Compound & Symmetry & Theory & Rigidity modulus [GPa] & Modulus of elasticity in tension [GPa] \\
\hline
Pt4 Sb1 Sn3 Y1 Zr3 & P-43m & r2SCAN & 66 & 171 \\
O2 W1 & Pbcn & r2SCAN+rVV10 & 129 & 337 \\
O3 W1 & P21/c & r2SCAN+U & 51 & 112 \\
TiP-type MoC & - & r2SCAN+rVV10 & 143 & 377 \\
Fe3 H6 Na1 O14 S2 & C2 & r2SCAN+U & 40 & 99 \\
O3 Rh1 Sc1 & R3c & r2SCAN+rVV10 & 72 & 194 \\
Li3Ba2AgTe4 & Pmc21 & r2SCAN & 17 & 43 \\
Mo1 W5 & P-3m1 & r2SCAN+rVV10 & 158 & 408 \\